Relaxed structures from a DFT study of the aqueous cleavage of the Si-N bond of Si(OSiH3)(NH2)2-NHSiH3 (a cluster model of silicon oxynitride) by HF2⁻ with NH4⁺; 3 further explicit waters, its parts already together

They can include metastable forms and fragments. Learned potentials proposed many of the starting structures.

The reactants' complex (2 F, 22 H, 4 N, 4 O and 3 Si atoms, singlet), relaxed in B3LYP-D4 in a continuum of water:
35
pbc="F F F"
N 1.042 0.483 -0.297
Si -0.257 -0.519 -1.05
N -0.993 -1.297 0.277
O 0.522 -1.468 -2.112
Si 0.949 -2.956 -2.679
N -1.323 0.474 -1.904
Si -1.679 0.472 -3.603
F 2.514 -0.551 1.621
F 0.029 2.477 1.224
N 0.803 -0.937 3.555
O 2.378 2.029 2.5
O -1.331 0.583 2.485
O -2.124 2.825 -0.24
H 1.648 -0.028 0.42
H 1.68 0.869 -1.002
H -0.422 -1.914 0.858
H -1.902 -1.731 0.113
H 2.422 -3.087 -2.605
H 0.501 -3.069 -4.085
H 0.305 -4.007 -1.855
H -1.723 1.263 -1.371
H -2.869 1.33 -3.813
H -1.966 -0.906 -4.071
H -0.562 1.002 -4.429
H 0.642 1.303 0.234
H -0.025 -0.356 3.279
H 1.182 -0.599 4.444
H 0.515 -1.914 3.668
H 1.539 -0.851 2.785
H 2.526 1.102 2.206
H 1.52 2.269 2.08
H -1.383 -0.043 1.728
H -0.841 1.353 2.097
H -1.301 2.771 0.314
H -2.018 3.627 -0.773

The products' complex (2 F, 22 H, 4 N, 4 O and 3 Si atoms, singlet), relaxed in B3LYP-D4 in a continuum of water:
35
pbc="F F F"
N -1.111 -0.789 2.814
Si 0.456 -0.403 1.719
N 2.085 -0.023 0.746
O -0.283 1.058 1.149
Si -0.2 2.609 1.632
N -1.59 0.275 -1.474
Si -3.046 0.729 -0.651
F 1.113 0.453 3.072
F 1.188 -1.815 2.347
N 1.208 -0.923 -3.3
O 1.412 -3.002 -0.955
O 1.442 1.332 -1.782
O -0.173 -1.345 0.416
H -1.156 -1.776 3.079
H -1.974 -0.574 2.307
H 1.383 0.527 -2.391
H 0.307 -0.979 -3.78
H -0.94 3.441 0.648
H 1.198 3.117 1.69
H -0.824 2.826 2.966
H 2.732 0.557 1.286
H -3.159 0.076 0.678
H -4.188 0.263 -1.478
H -3.161 2.194 -0.438
H 1.894 0.474 -0.143
H 1.251 -1.712 -2.644
H 2.139 1.887 -2.158
H -0.785 0.899 -1.415
H 2.588 -0.882 0.509
H 0.804 -2.419 -0.42
H 0.952 -3.851 -1.022
H -1.127 -0.245 3.681
H -1.686 -0.068 -2.43
H -0.679 -0.828 -0.251
H 1.928 -1.082 -4.008

An intermediate (2 F, 22 H, 4 N, 4 O and 3 Si atoms, singlet), relaxed in B3LYP-D4 in a continuum of water:
35
pbc="F F F"
N -1.537 0.742 -0.099
Si -0.93 -0.837 -1.071
N -0.535 -2.457 -2.099
O -0.096 0.16 -2.207
Si -0.443 0.91 -3.607
N 0.572 -0.996 -0.085
Si 2.112 -0.457 -0.65
F -2.383 -0.722 -1.99
F -1.797 -1.827 0.047
N -0.046 2.936 2.337
O 0.434 0.232 2.51
O -1.865 -1.327 2.809
O 2.989 -0.2 3.418
H -2.346 1.179 -0.549
H -0.801 1.451 -0.055
H -1.244 -2.645 -2.815
H 0.365 -2.39 -2.582
H -0.864 -0.047 -4.666
H -1.518 1.926 -3.449
H 0.784 1.605 -4.076
H 0.48 -0.105 1.579
H 2.544 -0.995 -1.971
H 3.129 -0.92 0.34
H 2.204 1.023 -0.706
H -0.49 -3.288 -1.502
H -1.045 3.156 2.357
H 0.382 3.454 3.109
H 0.612 -1.843 0.483
H 0.325 3.343 1.475
H -1.807 0.537 0.867
H 0.256 1.219 2.432
H -1.915 -1.599 1.873
H -1.074 -0.74 2.826
H 2.067 -0.035 3.096
H 3.48 -0.441 2.617

An intermediate (2 F, 22 H, 4 N, 4 O and 3 Si atoms, singlet), relaxed in B3LYP-D4 in a continuum of water:
35
pbc="F F F"
N 0.998 0.453 -1.286
Si 0.879 1.081 0.579
N 1.968 -0.194 1.055
O -0.755 0.699 0.507
Si -2.003 1.036 1.521
N 1.361 2.677 0.102
Si 1.554 4.041 1.142
F 0.134 -2.195 -1.709
F 0.732 1.608 2.226
N -2.391 -1.744 -1.153
O 1.399 -2.257 -4.001
O -2.08 -2.629 1.523
O 0.551 -2.651 0.875
H 0.388 1.007 -1.893
H 1.94 0.523 -1.682
H 2.665 -0.522 0.388
H 2.403 -0.094 1.97
H -1.899 0.297 2.804
H -3.246 0.604 0.834
H -2.104 2.489 1.805
H 1.567 2.855 -0.879
H 1.996 5.177 0.287
H 0.301 4.456 1.824
H 2.586 3.845 2.195
H 0.695 -0.534 -1.398
H -2.458 -1.996 -0.142
H -1.387 -1.909 -1.462
H -3.032 -2.329 -1.697
H -2.645 -0.761 -1.286
H 0.897 -2.235 -3.144
H 0.89 -1.694 -4.601
H -2.254 -2.101 2.316
H -1.091 -2.615 1.405
H 0.419 -2.59 -0.103
H 1.022 -1.8 1.076

An intermediate (2 F, 22 H, 4 N, 4 O and 3 Si atoms, singlet), relaxed in B3LYP-D4 in a continuum of water:
35
pbc="F F F"
N 1.871 -0.563 -0.354
Si 0.207 -0.675 -1.399
N 0.948 0.219 -2.657
O 0.242 -2.31 -1.157
Si -0.792 -3.572 -1.401
N -0.611 0.229 -0.024
Si -2.225 0.982 -0.295
F -1.285 -0.731 -2.231
F 1.284 1.994 0.855
N -0.875 -1.603 2.039
O 1.869 0.531 2.991
O -0.241 3.661 2.235
O 0.955 3.036 -1.602
H 1.808 -1.116 0.507
H 2.675 -0.934 -0.87
H 1.958 0.269 -2.767
H 0.476 0.289 -3.556
H -1.035 -3.789 -2.847
H -0.149 -4.776 -0.826
H -2.084 -3.33 -0.714
H 1.646 1.102 2.215
H -2.458 1.833 0.895
H -2.193 1.814 -1.511
H -3.239 -0.085 -0.355
H 2.095 0.4 -0.064
H 0.894 2.176 -2.068
H 0.046 0.951 0.363
H -0.017 -2.151 2.134
H -1.635 -2.269 1.883
H 0.317 3.036 1.708
H 1.347 0.893 3.721
H -1.151 3.369 2.073
H -1.046 -1.164 2.946
H -0.718 -0.482 0.8
H 1.114 2.763 -0.669

An intermediate (2 F, 22 H, 4 N, 4 O and 3 Si atoms, singlet), relaxed in B3LYP-D4 in a continuum of water:
35
pbc="F F F"
N 0.076 0.86 1.564
Si -0.206 -0.798 1.115
N -1.54 -1.303 0.103
O 0.934 -1.945 1.55
Si 1.089 -3.076 2.728
N 0.878 -0.502 -0.553
Si 1.849 -1.896 -1.117
F -1.158 -1.053 2.526
F 0.494 3.009 -1.899
N -1.369 2.808 -0.027
O -0.615 0.787 -2.789
O 2.331 2.042 -0.358
O -2.964 0.733 -1.166
H -0.116 1.085 2.538
H 0.947 1.306 1.277
H -1.333 -1.744 -0.791
H -2.249 -1.856 0.582
H -0.065 -4.01 2.738
H 1.216 -2.451 4.068
H 2.325 -3.844 2.439
H 0.271 -0.157 -1.322
H 1.025 -3.121 -1.083
H 3.069 -2.012 -0.297
H 2.235 -1.615 -2.523
H 1.67 2.449 -0.99
H -0.657 3.016 -0.782
H -2.18 2.324 -0.448
H -0.923 2.137 0.65
H -1.666 3.662 0.449
H -0.195 1.644 -2.515
H -1.499 0.799 -2.369
H 3.17 2.019 -0.841
H 1.522 0.298 -0.405
H -3.84 0.402 -1.412
H -2.525 0.001 -0.642

An intermediate (2 F, 22 H, 4 N, 4 O and 3 Si atoms, singlet), relaxed in B3LYP-D4 in a continuum of water:
35
pbc="F F F"
N -1.348 0.884 -1.039
Si 0.067 1.135 0.286
N 0.747 -0.485 -0.24
O -1.117 1.044 1.44
Si -1.191 1.23 3.076
N 0.608 2.562 -0.492
Si 1.946 3.56 -0.016
F -0.67 -2.613 0.673
F 1.313 1.254 1.458
N 0.839 -0.835 -3.069
O 0.408 -4.056 -1.256
O 0.746 -2.542 2.893
O -2.803 -1.515 -0.33
H -1.02 0.84 -2.009
H -1.902 0.022 -0.86
H 0.789 -0.608 -1.297
H 1.698 -0.621 0.116
H -0.679 2.561 3.483
H -0.412 0.174 3.769
H -2.616 1.111 3.462
H 0.103 2.892 -1.313
H 1.783 4.141 1.34
H 3.243 2.839 -0.053
H 2.007 4.677 -0.995
H -2.013 1.662 -0.994
H 1.59 -1.491 -3.297
H 1.025 0.016 -3.605
H -0.021 -1.237 -3.449
H 0.182 -1.292 0.127
H 0.006 -3.521 -0.524
H 1.08 -3.474 -1.64
H 0.555 -1.679 3.289
H 0.188 -2.568 2.074
H -3.102 -2.065 -1.068
H -2.028 -2.002 0.062

An intermediate (2 F, 22 H, 4 N, 4 O and 3 Si atoms, singlet), relaxed in B3LYP-D4 in a continuum of water:
35
pbc="F F F"
N -1.341 1.656 0.555
Si -1.223 0.25 -0.577
N -1.109 -1.362 -1.743
O -0.398 1.125 -1.816
Si -0.793 2.008 -3.123
N 0.525 -0.285 0.118
Si 1.966 0.476 -0.626
F -2.767 0.478 -1.289
F -1.912 -0.814 0.6
N 0.986 -3.144 0.152
O 0.561 2.327 2.347
O -0.863 -1.66 3.043
O 1.374 -0.015 3.425
H -2.147 1.569 1.177
H -1.477 2.532 0.047
H -0.193 -1.504 -2.177
H -1.344 -2.225 -1.246
H -1.677 3.154 -2.777
H 0.458 2.547 -3.715
H -1.483 1.191 -4.158
H 0.521 -0.069 1.121
H 2.129 -0.03 -2.001
H 3.123 0.01 0.183
H 1.907 1.946 -0.544
H -1.78 -1.274 -2.51
H 0.146 -3.683 0.376
H 1.373 -3.547 -0.704
H 0.658 -1.334 0.101
H 1.661 -3.339 0.895
H -0.133 2.074 1.637
H 1.237 2.838 1.877
H -1.246 -1.37 2.193
H -0.065 -1.099 3.158
H 2.176 -0.299 2.963
H 1.15 0.873 3.039
